Computed values

Q: What does HSE06 ΔSCF give for an As atom (bonded to 1 Al at 2.43 Å, 1 Ga at 2.44 Å and 1 In at 2.61 Å; 4.5 Å from the defect's centre; 1.0 Å into the In0.5Ga0.5As from the interface) at an As dangling bond (backed by one Al, one Ga and one In) (charge -1; 0.8 Å into the In0.5Ga0.5As from the interface) in a stack of Al2O3 on As-terminated In0.5Ga0.5As(001) (remark: atoms' shifts narrowly missed their lab check; one small model of the interface; the alloy is an ordered stand-in)?
A: The shift in the arsenic 3d core-electron binding energy from its mean inside the pristine In0.5Ga0.5As is -0.90 eV.

Task: estimate the RPBE + Boltzmann transport result for AuAl [P2_1/m, monoclinic] (remark: the same calculation in r2SCAN missed its lab check).
Answer: xx component of the phonon-limited resistivity tensor at T = 673 K, a direction 44.3 μΩ cm, intrinsic (phonon) resistivity ρyy along b at 673 K 34.6 μΩ cm, intrinsic (phonon) electrical resistivity ρzz at 673 K 19.3 μΩ cm, phonon-limited resistivity at 673 K, xz component 2.09 μΩ cm and ρph,avg at 673 K (average over directions) 29.0 μΩ cm

Q: What does ωB97M-V//ωB97X-D3(BJ) give for gaseous RhCl(NH2) (name: amidochlororhodium) (remark: not checked against measurements; a ground state's spin is unsure)?
A: The vertical ionization potential is 9.02 eV, the first adiabatic ionization energy is 8.80 eV, the VEA is 1.79 eV and the electron affinity (adiabatic) is 2.41 eV.

Task: estimate the scalar-relativistic r2SCAN result for an isolated pair of neutral Co and Br atoms (lowest electronic state found, relative to the separate atoms) (remark: not checked against measurements).
Answer: potential energy of interaction with the atoms 0.25 Å apart 9717.8 eV, potential energy of interaction with the atoms 0.3 Å apart 6406.7 eV, potential energy of interaction with the atoms 0.35 Å apart 4282.5 eV, potential energy of interaction with the atoms 0.4 Å apart 2915.4 eV, potential energy of interaction with the atoms 0.45 Å apart 2063.4 eV and potential energy of interaction with the atoms 0.5 Å apart 1510.6 eV

Q: What does r2SCAN+rVV10 give for the reaction O-H* + Ru(EtCp)2 → O-Ru(EtCp)* + EtCpH (Ru(EtCp)2 = bis(ethylcyclopentadienyl)ruthenium) at a full inhibitor layer of (dimethylamino)trimethylsilane (bound by SiMe3(NMe2) + H* → SiC3H9* + C2H7N; 2.7 per nm²) on a-WO3 surface (4.1 OH nm⁻²) representing the native oxide of tungsten (1.46 nm² periodic slab model) (remark: not checked against measurements; a higher saddle may lie on the way; an unconfirmed saddle; one patch of a glass that a learned potential made)?
A: The ETS − E(separated reactants) is 2.75 eV, the activation energy from the adsorbed state is 3.42 eV and the shift of the transition-state energy by the inhibitor, inhibited less uninhibited surface, each at its best site is 2.87 eV.

Task: estimate the r2SCAN+rVV10 result for Hf0.5Zr0.5O2, tetragonal, S.G. P42/nmc, cation sites 3.12% Y and 3.12% Ta (σ = 0, single SQS configuration, Hf15Zr15YTaO64) (remark: not checked against measurements).
Answer: average high-frequency dielectric constant ε∞ 4.93

Task: estimate the DD-RSH-CAM result for a B interstitial in monoclinic As2Se3 (remark: a charge may not be stable; a lower state may be missing; this method missed its lab check).
Answer: upper limit of the stable charge-state range 3 e

Task: estimate the DD-PBE0 on HSE06 geometries result for a Mo interstitial in m-HfO2 (charge +1, spin 1/2, about C1 symmetry, nucleus: Mo with 6 O at 2.10 to 2.23 Å and 3 Hf at 2.58 to 2.70 Å, part of the defect and with the most spin).
Answer: net spin within the atom's Voronoi cell 0.777 electrons

Q: What does r2SCAN+rVV10 give for perovskite SrTiO3 with 1 Ga for Ti and 1 F for O in 4 formula units (lowest arrangement found, stress-free, space group Pm) (remark: not checked against measurements)?
A: The effective coordination number (ECN) of titanium is 5.8, the maximum displacement of titanium atoms from their ideal sites is 0.17 Å, the average distance from Ga to its bonded neighbors is 1.965 Å, the shortest Ga bond length is 1.917 Å, the effective coordination number (ECN) of gallium is 5.9 and the maximum displacement of gallium atoms from their ideal sites is 0.08 Å.

Task: estimate the DFT-r2SCAN result for cleavage on the (111) plane of Au [Fm-3m] (cut between atomic planes 2.38 Å apart).
Answer: unrelaxed E_sep (opening δ = 1.4 Å) 1.324 J/m², unrelaxed E_sep (opening δ = 1.9 Å) 1.539 J/m², unrelaxed E_sep (opening δ = 2.6 Å) 1.683 J/m², unrelaxed E_sep (opening δ = 3.6 Å) 1.744 J/m² and unrelaxed W_sep at large separation 1.760 J/m²

Task: estimate the r2SCAN on r2SCAN+rVV10 geometries result for a surface Si atom (bonded to 6 Ni, and to Si of the adsorbate; 1.4 Å below the adsorbate-free surface's top heavy atom) beside reacted SiH2 (split into SiH (on Ni and Si) and H (on Ni)) on bare NiSi(010), in the setting Pnma, whose b is the shortest axis (coverage 0.89 per nm²) (remark: the thin slab distorts; the surface is metastable, as it has a lower form; other products may be lower).
Answer: Q_Bader of Si (ground state) 0.52 e and q_Bader(Si) with the core hole (hole charge included) -0.39 e

Q: What does DFT-r2SCAN give for a Ta dopant on a Hf site in ordered Hf0.5Zr0.5O2 [P-1, triclinic] (alloy with an ordered atomic arrangement)?
A: The distance between Ta and its nearest neighbor O in the 0 charge state is 2.01 Å, the displacement of Ta from the lattice site in charge state 0 is 0.03 Å, the distance between Ta and its nearest neighbor O in the -1 charge state is 2.07 Å and the displacement of Ta from the lattice site in charge state -1 is 0.06 Å.